Simulation summary

Formula & System & Functional & Remark & Core-level C 1s binding-energy shift (relative to C bonded to H, 2 C and Hf in gaseous HfCp2Me2) [eV] & Initial-state part of the C 1s shift (relative to C bonded to H, 2 C and Hf in gaseous HfCp2Me2) [eV] & Final-state (screening) part of the C 1s shift (relative to C bonded to H, 2 C and Hf in gaseous HfCp2Me2) [eV] \\
\hline
α-cristobalite SiO2(101) with 4.9 single silanols per nm² & C atom (in C11H13Hf; bonded to H, 2 C and Hf; one of 10 alike) of the adsorbed product of the step O-H* + HfCp2Me2 → O-Hf(C5H5)2Me* + CH4, coverage 0.61 per nm² & r2SCAN ΔSCF on r2SCAN+rVV10 geometries & not checked against measurements; the product may have lower forms & 0.01 & 0.58 & -0.57 \\